Calculated properties

AgCaIn4 [Cmcm] was studied in DFT (r2SCAN), where its energy of formation equals -0.31 eV per atom.
Within DFT (r2SCAN), Ag2MnPd9 [P4/mmm] is found to have an energy of formation of -0.15 eV per atom.
Ta5W2 [R-3m] was studied in DFT (r2SCAN), where its energy of formation equals -0.07 eV per atom.
Au2BiPd9 [P4/mmm] was studied in DFT (r2SCAN), where its energy of formation equals -0.13 eV per atom.
Within DFT (r2SCAN), In8Sb [I4/mmm] is found to have an energy of formation of 0.03 eV per atom.
Within DFT (r2SCAN), Sr3Au2 [P4/mbm] is found to have an energy of formation of -0.67 eV per atom.
ClPa2Se4 [Ima2] was studied in r2SCAN+rVV10, where its energy of formation equals -1.65 eV per atom.
K3NdO6Sm2 [C2/m] was studied in DFT (r2SCAN), where its energy of formation equals -2.88 eV per atom.
Fe4Pd2PtRh2 [C2/m] was studied in DFT (r2SCAN), where its energy of formation equals -0.14 eV per atom.
CoFePtRh [I-4m2] was studied in DFT (r2SCAN), where its energy of formation equals -0.18 eV per atom.
Within r2SCAN+rVV10, K2LiNp2S6 [C2/m] is found to have an energy of formation of -1.62 eV per atom.
Within DFT (r2SCAN), L10 CdPt is found to have an energy of formation of -0.40 eV per atom.
Within DFT (r2SCAN), Ba2SrBiO5 [Cmc21] is found to have an energy of formation of -2.31 eV per atom.
Within r2SCAN+rVV10, La2Li2SSb2 [I4/mmm] is found to have an energy of formation of -1.44 eV per atom.
Within r2SCAN+rVV10, HgSbTe3Tl [Cmc2_1] is found to have an energy of formation of -0.20 eV per atom.
AuMg2Ni [P4/mmm] was studied in DFT (r2SCAN), where its energy of formation equals -0.32 eV per atom.